Computed values

| Formula | Space group | Theory | Result | observed |
|---|---|---|---|---|
| RbTlGa<sub>2</sub>Cl<sub>8</sub> | R-3, No. 148 | r2SCAN+rVV10 shifted to the HSE06 gap | refractive index at 589 nm (across c) 1.75; refractive index at 589 nm (along c) 1.77 | - |
| Ca(H<sub>2</sub>PO<sub>4</sub>)<sub>2</sub>·H<sub>2</sub>O | P-1, No. 2 | r2SCAN+rVV10 shifted to the HSE06 gap | refractive index at 589 nm (at 37° from b) 1.52; refractive index at 589 nm (at 47° from c) 1.54; refractive index at 589 nm (at 37° from a) 1.56 | - |
| sodium borohydride (NaBH<sub>4</sub>) | P4<sub>2</sub>/nmc, No. 137 | r2SCAN shifted to the HSE06 gap | refractive index at 589 nm (across c) 1.59; refractive index at 589 nm (along c) 1.58 | NaBH4 (Fm-3m): refractive index = 1.547 (at 589 nm); NaBH4 (cubic, Fm-3m): refractive index = 1.542 (at 589 nm) |
| Ag<sub>6</sub>BrCl<sub>5</sub> | P3m1, No. 156 | r2SCAN+rVV10 shifted to the HSE06 gap | refractive index at 589 nm (across c) 2.06; refractive index at 589 nm (along c) 1.99 | - |
| C<sub>22</sub>H<sub>28</sub>K<sub>2</sub>O<sub>14</sub> | P-1, No. 2 | r2SCAN+rVV10 shifted to the HSE06 gap | refractive index at 589 nm (at 35° from c) 1.60; refractive index at 589 nm (at 54° from a) 1.77; refractive index at 589 nm (at 23° from b) 1.86 | - |
| Tl2Pb2USe6 | C2/m | r2SCAN shifted to the HSE06 gap+SOC | refractive index at 589 nm (nearly perpendicular to the ab plane) 3.35; refractive index at 589 nm (at 4° from a) 3.53; refractive index at 589 nm (along b) 3.85 | - |
| Bi3ScMo2O12 | C2/c | r2SCAN shifted to the HSE06 gap | refractive index at 589 nm (along b) 2.31; refractive index at 589 nm (at 18° from c) 2.36; refractive index at 589 nm (at 33° from a) 2.39 | - |
| CdGa2SiO6 | C2/c | r2SCAN shifted to the HSE06 gap | refractive index at 589 nm (at 11° from a) 1.77; refractive index at 589 nm (along b) 1.79; refractive index at 589 nm (at 14° from c) 1.80 | - |
| C15H15IN2O4 | Cc | r2SCAN+rVV10 shifted to the HSE06 gap | refractive index at 589 nm (along b) 1.69; refractive index at 589 nm (at 5° from c) 1.90; refractive index at 589 nm (nearly perpendicular to the bc plane) 2.27 | - |
| BaCa(SO<sub>4</sub>)<sub>2</sub> | P-3m1, No. 164 | r2SCAN shifted to the HSE06 gap | refractive index at 589 nm (across c) 1.57; refractive index at 589 nm (along c) 1.59 | - |
| CsCdAlCl<sub>6</sub> | P312, No. 149 | r2SCAN+rVV10 shifted to the HSE06 gap | refractive index at 589 nm (across c) 1.69; refractive index at 589 nm (along c) 1.67 | - |
| aluminum thiophosphate (AlPS<sub>4</sub>) | P-1, No. 2 | r2SCAN+rVV10 shifted to the HSE06 gap | refractive index at 589 nm (at 43° from c) 2.21; refractive index at 589 nm (at 47° from b) 2.35; refractive index at 589 nm (at 5° from a) 2.56 | - |
| BaYCuFeO<sub>5</sub> | P4mm, No. 99 | r2SCAN+U shifted to the HSE06 gap | refractive index at 589 nm (across c) 2.42; refractive index at 589 nm (along c) 2.07 | - |
| Tl<sub>2</sub>NpGeSe<sub>4</sub> | P2/m, No. 10 | r2SCAN+rVV10 shifted to the HSE06 gap | refractive index at 589 nm (at 53° from c) 3.73; refractive index at 589 nm (along b) 3.98; refractive index at 589 nm (at 36° from a) 4.10 | - |
| Tl2Co(SO4)2·6H2O | P21/c | r2SCAN+U shifted to the HSE06 gap | refractive index at 589 nm (at 51° from c) 1.65; refractive index at 589 nm (along b) 1.66; refractive index at 589 nm (at 35° from a) 1.66 | refractive index = 1.6176 (at 589 nm, middle principal value) |
| LaMnAl<sub>11</sub>O<sub>19</sub> | P6<sub>3</sub>mc, No. 186 | r2SCAN+U shifted to the HSE06 gap | refractive index at 589 nm (across c) 1.76; refractive index at 589 nm (along c) 1.75 | - |
| CsSrScBr<sub>6</sub> | P-31c, No. 163 | r2SCAN+rVV10 shifted to the HSE06 gap | refractive index at 589 nm (across c) 1.74; refractive index at 589 nm (along c) 1.73 | - |
| CsPuH<sub>2</sub>Br<sub>8</sub> | P-1, No. 2 | r2SCAN+rVV10 shifted to the HSE06 gap | refractive index at 589 nm (at 27° from c) 1.98; refractive index at 589 nm (at 55° from a) 2.03; refractive index at 589 nm (at 26° from b) 2.09 | - |
| C<sub>12</sub>H<sub>6</sub>O<sub>2</sub>Br<sub>4</sub> | C2, No. 5 | r2SCAN+rVV10 shifted to the HSE06 gap | refractive index at 589 nm (along b) 1.71; refractive index at 589 nm (nearly perpendicular to the ab plane) 2.05; refractive index at 589 nm (at 6° from a) 2.12 | - |
| Ba<sub>2</sub>MnNbO<sub>6</sub> | I4/mmm, No. 139 | r2SCAN+U shifted to the HSE06 gap | refractive index at 589 nm (across c) 2.30; refractive index at 589 nm (along c) 2.15 | - |
| Sr<sub>2</sub>AgCl<sub>6</sub> | P2<sub>1</sub>/c, No. 14 | r2SCAN+rVV10 shifted to the HSE06 gap | refractive index at 589 nm (along b) 1.88; refractive index at 589 nm (at 52° from a) 2.14; refractive index at 589 nm (at 17° from c) 2.21 | - |
| SrBi4S7 | Cm | r2SCAN+rVV10 shifted to the HSE06 gap | refractive index at 589 nm (at 50° from c) 3.46; refractive index at 589 nm (at 37° from a) 3.71; refractive index at 589 nm (along b) 3.84 | - |
| ordered Mg<sub>0.5</sub>Cd<sub>0.5</sub>Po | R3m, No. 160 | r2SCAN+rVV10 shifted to the HSE06 gap | refractive index at 589 nm (across c) 3.08; refractive index at 589 nm (along c) 3.07 | - |
| ordered Hf<sub>0.5</sub>Zr<sub>0.5</sub>O<sub>2</sub> | P2<sub>1</sub>/c, No. 14 | r2SCAN shifted to the HSE06 gap | refractive index at 589 nm (at 33° from c) 2.04; refractive index at 589 nm (along b) 2.04; refractive index at 589 nm (at 56° from a) 2.16 | - |